Simulation summary

1. bare Mo(110), ordered monolayer of the alkyne C6H10 (R-C≡CH → RCC* + ½ H2, R = butyl), 4.09 molecules per nm², 2 per cell: r²SCAN+rVV10 on rev-vdW-DF2 geometries (remark: this kind of calculation missed its lab check; such changes were mostly too negative) overlayer-induced change in work function ΔW -0.91 eV
2. clean monoclinic WO<sub>3</sub>(001), ordered monolayer of the carboxylic acid C11H5F17O2 (R-COOH → RCOO* + H*, R = 1H,1H,2H,2H-perfluorodecyl, H* on a surface anion), 2-molecule cell, 3.69 molecules/nm²: rev-vdW-DF2 (remark: this kind of calculation missed its lab check; such changes were mostly too negative; protons moved, so the layer isn't quite the equation's product) coating-induced vacuum level shift without band bending -0.62 eV
3. clean monoclinic HfO<sub>2</sub>(-111), ordered monolayer of the phosphonic acid C11H23O3P (R-PO(OH)2 → RPO3H* + H*, R = undec-10-enyl, H* on a surface anion), 2-molecule cell, 4.58 molecules/nm²: optB88-vdW on rev-vdW-DF2 geometries (remark: this kind of calculation missed its lab check; such changes were mostly too negative; a proton has passed between the heads, so the equation gives their average form) coating-induced vacuum level shift without band bending -1.04 eV
4. (110) face of bare tungsten, ordered monolayer of the thiol C4H10S (R-SH → RS* + ½ H2, R = butyl), 2-molecule cell, 4.04 molecules/nm²: rev-vdW-DF2 (remark: this kind of calculation missed its lab check; such changes were mostly too negative) overlayer-induced change in work function ΔW -2.17 eV
5. clean alpha-Al<sub>2</sub>O<sub>3</sub> (0001), ordered monolayer of the phosphonic acid C6H7O3P (R-PO(OH)2 → RPO3H* + H*, R = phenyl, H* on a surface anion), 2-molecule cell, 3.41 molecules/nm²: rev-vdW-DF2 (remark: this kind of calculation missed its lab check; such changes were mostly too negative; protons moved, so the layer isn't quite the equation's product; includes a rearrangement of the surface) coating-induced vacuum level shift without band bending -0.70 eV
6. Si(111), with one H on each top Si atom, ordered monolayer of the alkene C12H7F17 (Si-H* + R-CH=CH2 → Si-CH2CH2R*, R = 1H,1H,2H,2H-perfluorodecyl), 3.13 molecules per nm², 2 per cell: rev-vdW-DF2 (remark: this kind of calculation missed its lab check; such changes were mostly too negative) coating-induced vacuum level shift without band bending 0.67 eV
7. (0001) face of bare ruthenium, ordered monolayer of the carboxylic acid C13H23F3O2 (R-COOH → RCOO* + ½ H2, R = 12,12,12-trifluorododecyl), 1-molecule cell, 3.17 molecules/nm²: BEEF-vdW on rev-vdW-DF2 geometries (remark: this kind of calculation missed its lab check; such changes were mostly too negative) overlayer-induced change in work function ΔW -0.05 eV
8. (111) face of bare copper, ordered monolayer of the carboxylic acid C13H26O2 (R-COOH → RCOO* + ½ H2, R = dodecyl), 2-molecule cell, 5.21 molecules/nm²: BEEF-vdW on rev-vdW-DF2 geometries (remark: this kind of calculation missed its lab check; such changes were mostly too negative) overlayer-induced change in work function ΔW -0.86 eV